Simulation summary

crystal & case & theory & remark & energy relative to 0.667 anatase TiO2 + 0.333 rutile GeO2 [meV per formula unit] \\
\hline
a (001) superlattice of anatase TiO2 and GeO2 & 2 and 1 cation planes in turn, stress-free & HSE06 on r2SCAN+rVV10 geometries & not checked against measurements & 114.6 \\